Simulation summary

LaIr3Ge2 in P6/mmm by r2SCAN -> NN Ir–Ge separation 2.51 Å, NN La–Ge separation 3.28 Å
CaNi4Ge2 in P42/mnm by r2SCAN -> NN Ni–Ge separation 2.37 Å, NN Ca–Ge separation 2.84 Å
ZnZr8N4 in I4/m by r2SCAN -> NN Zr–N separation 2.23 Å, NN Zn–Zr separation 3.11 Å
InPuVCl6 in P-31c by r2SCAN+U+rVV10 -> NN V–Cl separation 2.50 Å, NN Pu–Cl separation 2.73 Å, NN In–Cl separation 3.12 Å
Li2TlGaSe4 in I-4 by r2SCAN+rVV10 -> NN Ga–Se separation 2.41 Å, NN Li–Se separation 2.51 Å, NN Tl–Se separation 2.66 Å
ordered In0.25Ga0.25Al0.5Cl2 in P-3m1 by r2SCAN+rVV10 -> NN Al–Cl separation 2.12 Å, NN Ga–Cl separation 2.99 Å, NN In–Cl separation 3.24 Å
BaMnFeAs2 in I-4m2 by r2SCAN -> NN Fe–As separation 2.50 Å, NN Mn–As separation 2.50 Å, NN Ba–As separation 3.46 Å
ScPd2Cu in P4/mmm by r2SCAN -> NN Pd–Cu separation 2.73 Å, NN Sc–Pd separation 2.73 Å
Sr2Zn3Sn5 in Ibam by r2SCAN -> NN Zn–Sn separation 2.62 Å, NN Sr–Sn separation 3.52 Å
K2TiSb2Se6 in C2/m by r2SCAN+rVV10 -> NN Ti–Se separation 2.59 Å, NN Sb–Se separation 2.82 Å, NN K–Se separation 3.24 Å
K2U2Se5 in Cmce by r2SCAN+rVV10 -> NN U–Se separation 2.84 Å, NN K–Se separation 3.24 Å
Ti2GaSb3 in P-4m2 by r2SCAN -> NN Ga–Sb separation 2.70 Å, NN Ti–Ga separation 2.88 Å, NN Ti–Sb separation 2.88 Å
C18H12CuKN2O2 in P-1 by r2SCAN+rVV10 -> NN C–H separation 1.08 Å, NN C–O separation 1.30 Å, NN C–N separation 1.33 Å, minimum C–C interatomic distance 1.37 Å, NN Cu–N separation 1.91 Å, NN K–O separation 2.57 Å
ordered SrMg0.5Zn3.5 in P-4m2 by r2SCAN -> minimum Zn–Zn interatomic distance 2.56 Å, NN Mg–Zn separation 2.71 Å, NN Sr–Zn separation 3.32 Å
SrCa2Au3 in Cmmm by r2SCAN -> NN Ca–Au separation 3.06 Å, NN Sr–Au separation 3.19 Å
Ca7SnGe2N2 in Cmmm by r2SCAN -> NN Ca–N separation 2.26 Å, minimum Ge–Ge interatomic distance 2.92 Å, NN Ca–Sn separation 3.35 Å